Computed values

Crystal; Symmetry; Case; Functional; Remark; Result
InP (indium monophosphide); -; molybdenum replacing indium, total magnetic moment 2 μB for q = +1 and 1 μB for q = 0; HSE06; -; "mass-weighted displacement ΔQ between the charge states (+1/0) 1.38 amu^½ Å; largest displacement of an atom between the charge states (+1/0) 0.04 Å"
interstitial hydrogen near the interface between GeO₂ and Ge(001); -; 0.1 Å into the Ge from interface 2, bonded to 1 O at charge +1, bonded to 1 O at charge -1; HSE06; "one site in one model; the H stays a proton, with its electrons on the stack's own atoms; this method missed its lab check; includes rebonding"; mass-weighted displacement ΔQ between the charge states (+1/-1) 14.7 amu^½ Å
Si (elemental silicon); -; substitutional carbon impurity complexed with a substitutional antimony impurity, total magnetic moment 0 μB for q = +1 and 1 μB for q = 0; DD-r2SCAN; the pair isn't bound at some charges; "mass-weighted displacement ΔQ between the charge states (+1/0) 2.19 amu^½ Å; largest displacement of an atom between the charge states (+1/0) 0.34 Å"
HfZrO₄ (hafnium zirconate); Pc; oxygen–zirconium divacancy, O position, neighbour shell 2 Hf + 1 Zr averaging 2.11 Å, spin moment 1 μB at q = +1, 0 μB at q = 0, metastable at q = 0; DD-r2SCAN; -; "mass-weighted displacement ΔQ between the charge states (+1/0) 2.90 amu^½ Å; largest displacement of an atom between the charge states (+1/0) 0.27 Å"
rutile TiO2; P42/mnm; Tc on Ti's site, net spin 0 μB at charge +3 and 1 μB at charge +2; r2SCAN; depends on the cell's size; "mass-weighted displacement ΔQ between the charge states (+3/+2) 1.35 amu^½ Å; largest displacement of an atom between the charge states (+3/+2) 0.09 Å"
cubic diamond (carbon); -; substitutional magnesium impurity, total magnetic moment 3 μB for q = +1 and 2 μB for q = 0; DD-r2SCAN; -; "mass-weighted displacement ΔQ between the charge states (+1/0) 0.48 amu^½ Å; largest displacement of an atom between the charge states (+1/0) 0.06 Å"
ZrSiO4; I41/amd; P on Si's site, net spin 1 μB at charge -2 and 0 μB at charge -3, in a metastable form at charge -3; r2SCAN; "one charge is never the lowest (negative U); one charge would lose its carrier to a band"; "mass-weighted displacement ΔQ between the charge states (-2/-3) 2.50 amu^½ Å; largest displacement of an atom between the charge states (-2/-3) 0.34 Å"
alpha-Al2O3; R-3c; F on O's site next to interstitial H, net spin 1 μB at charge -1 and 0 μB at charge -2, in a metastable form at charge -1; r2SCAN; "one charge is never the lowest (negative U); it has rearranged away from the named sites"; "mass-weighted displacement ΔQ between the charge states (-1/-2) 3.17 amu^½ Å; largest displacement of an atom between the charge states (-1/-2) 0.43 Å"